Simulation summary

crystal; symmetry; case; theory; remark; shortest interatomic distance [Å]
FeCu₃; P4/mmm; (110)-oriented surface, 5.4 Å thick film; PBE; doubtful; 2.452